Calculations on SrZn2As2 (No. 164) with DFT (r2SCAN) (remark: without LO-TO splitting) yield a highest zone-center phonon frequency of 193 cm-1.